The (010) surface of MgCd3SSe3 (Cm) (6.4 Å film) was studied in PBEsol+D3(BJ), where its electron affinity χ equals 3.97 eV.
Within mTASK, the S2TeTl2 (110) surface (Cmc21) (17.8 Å film) is found to have an electron affinity χ of 2.45 eV.
A (001) slab of BiLaO4 (about 10 Å thick (on the ordered crystal's own axes), with S for the outermost O) was studied in r²SCAN, where its electron affinity χ equals 5.40 eV.
A 2D form of Cl2HLa (R3m) (2 layers) was studied in rev-vdW-DF2, where its electron affinity χ equals 3.66 eV.